Calculated properties

crystal; symmetry; theory; remark; result; expt.
CaIr; P63/mmc; r2SCAN; -; "permittivity at 633 nm (ε1) 3.8; permittivity at 633 nm (ε2) 11"; -
SrCrMnP2; No. 119; r2SCAN; -; magnetic moment 0.00 μB/atom; -
NiCu3Au2; Cmmm; r2SCAN; -; "permittivity at 633 nm (ε1) -13; permittivity at 633 nm (ε2) 16"; -
HfNiPd2; P4/mmm; r2SCAN; -; "shear modulus 91.0 GPa; Young's modulus 236 GPa; Poisson ratio 0.30; density 12.6 g/cm³; hydrostatic bulk modulus 196 GPa; universal anisotropy index 0.22"; -
CmFe2AsN; No. 63; r2SCAN; -; "mean Bader charge (Cm) 1.66 e; mean Bader charge (Fe) 0.52 e; mean Bader charge (As) -1.07 e; mean Bader charge (N) -1.63 e"; -
HfCuAg; No. 129; r2SCAN; -; "mean Bader basin volume (Hf) 14.8 Å³; mean Bader basin volume (Cu) 16.0 Å³; mean Bader basin volume (Ag) 19.2 Å³"; -
Li6Yb(BO3)3; P21/c; r2SCAN; -; "electrons per atom (filled shells, Yb 5d) 1.1; band centre from the valence band top (filled shells, Yb 5d) -3.50 eV; electrons per atom (filled shells, Yb 4f) 13.1; band centre from the valence band top (filled shells, Yb 4f) -1.21 eV; electrons per atom (filled shells, B 2p) 1.1; band centre from the valence band top (filled shells, B 2p) -4.43 eV"; -
Y4OsBr4; No. 15; r²SCAN+rVV10; -; "gap slope with pressure -21.9 meV/GPa; calculated gap slope with log volume 0.90 eV; hydrostatic bulk modulus 41.0 GPa"; -
Cs2AgZn(SCN)5; Pmn21; r2SCAN; -; "gap slope with pressure -231 meV/GPa; calculated gap slope with log volume 2.73 eV; calculated least direct gap slope with log volume 2.77 eV; hydrostatic bulk modulus 11.8 GPa"; -
CrFe2Ir; No. 139; r2SCAN; -; "sizes of spin moments (with spin-orbit coupling, Cr) 2.98 μB; sizes of spin moments (with spin-orbit coupling, Fe) 2.97 μB; sizes of spin moments (with spin-orbit coupling, Ir) 0.40 μB; net spin moment (with spin-orbit coupling) 2.91 μB per formula unit"; -
MnIr6Zn; No. 123; r2SCAN; -; "nearest neighbours (Ir–Ir) 2.68 Å; nearest neighbours (Mn–Ir) 2.68 Å; nearest neighbours (Ir–Zn) 2.71 Å"; -
BaGeO3; No. 2; r2SCAN; -; "mean Bader charge (Ba) 1.64 e; mean Bader charge (Ge) 2.41 e; mean Bader charge (O) -1.35 e"; -
TlBa2CuO5 (Tl-1201); -; r2SCAN; -; "wavelength (dip in reflectance) 520 nm; reflectance (dip in reflectance) 10 %"; -
Mg2Pd4Sn3; No. 12; r2SCAN; -; "unscreened plasma energy of free electrons 5.44 eV; lowest plasmon 13.82 eV; plasmonic quality −ε1/ε2 at 633 nm 0.32; sunlight absorbed by an opaque piece 37 %; daylight through a 10 nm film 33 %; width of hyperbolic range 0.00 eV"; -
Ba3Sb4; Fdd2; r²SCAN+rVV10; -; volume 39.5 Å³/atom; -
Mg2RuGe2; No. 12; r2SCAN; -; "states at the Fermi level per eV per atom of its element (Ru 4d) 0.90; states at the Fermi level per eV per atom of its element (Ge 4s) 0.036; states at the Fermi level per eV per atom of its element (Ge 4p) 0.38"; -
Rb3Ba2UO6; No. 12; r²SCAN+U; -; magnetisation 0.047 T; -
GdSi2; P6/mmm; r2SCAN; -; "shear modulus 37.7 GPa; Young's modulus 99.1 GPa; Poisson ratio 0.31; density 6.12 g/cm³; hydrostatic bulk modulus 87.9 GPa; universal anisotropy index 2.3"; GdSi2 (phase not stated): density = 6.429 g/cm³ (X-ray)
BaAg2SiTe3Se; No. 8; HSE06; -; calculated band gap 0.95 eV; -
Fe6ZnGe6; No. 191; r2SCAN; -; "interband ε2 (3 eV) 18; interband ε2 (5 eV) 13"; -
MgCoMnF6; P-31c; r²SCAN+U; -; "effective density of valence states at 300 K 7.5e+20 per cm³; distance to the next valence band of its spin 0.00 eV; distance to the valence top of the other spin 1.38 eV"; -
LaZn6Ga2; No. 123; r2SCAN; -; "mean Bader charge (La) 1.42 e; mean Bader charge (Zn) -0.06 e; mean Bader charge (Ga) -0.52 e"; -
Ti5Ru4In; No. 123; r2SCAN; -; "electrons per atom (filled shells, Ti 3d) 2.8; band centre from the Fermi level (filled shells, Ti 3d) -2.58 eV; electrons per atom (filled shells, Ru 4d) 7.4; band centre from the Fermi level (filled shells, Ru 4d) -3.17 eV; electrons per atom (filled shells, In 5s) 1.1; band centre from the Fermi level (filled shells, In 5s) -6.64 eV"; -
Ca3Sn2S7; No. 55; r2SCAN; -; "nearest neighbours (Sn–S) 2.39 Å; nearest neighbours (Ca–S) 2.89 Å"; -
Ti3Zn2Ga2; Cmmm; r2SCAN; -; formation energy -0.39 eV/atom; -
La2ScTe2S2; No. 139; r²SCAN+rVV10; -; "interband ε2 (0.5 eV) 9.2; interband ε2 (0.75 eV) 3.1; interband ε2 (1 eV) 2.6; interband ε2 (1.25 eV) 3.0; interband ε2 (1.5 eV) 1.7; interband ε2 (2 eV) 1.9"; -
CuMg2Cl6; C2/m; r²SCAN+U+rVV10; -; calculated band gap 0.87 eV; -
Rb2SrSnBr6; No. 14; r²SCAN+rVV10; -; "energy above hull 39 meV/atom; cohesive energy 3.37 eV/atom; density 3.89 g/cm³; formation energy with spin-orbit coupling -1.765 eV/atom"; -
Ca2Pt3AgSi4; No. 115; r2SCAN; metallic, and in good metals electrons carry most of the heat; "bulk over shear modulus 2.84; longitudinal sound speed 4.77 km/s; transverse sound speed 2.33 km/s; mean sound speed 2.62 km/s; Debye temperature 299 K; minimum lattice thermal conductivity 0.77 W/(m K)"; -
C5H7Cl2NO2; No. 14; r²SCAN+rVV10; -; formation energy -0.47 eV/atom; -
TiNiRuRh; No. 47; r2SCAN; -; "field gradient Vzz (Ti) 0.74 ×10²¹ V/m²; field gradient's asymmetry (Ti) 0.72; quadrupole coupling size (Ti) 4.41 MHz; highest NQR line (Ti) 0.893 MHz; field gradient Vzz (Ni) -0.27 ×10²¹ V/m²; field gradient's asymmetry (Ni) 0.44"; -
Mg4PdIn; No. 140; r2SCAN; -; states at the Fermi level 0.32 per eV per atom; -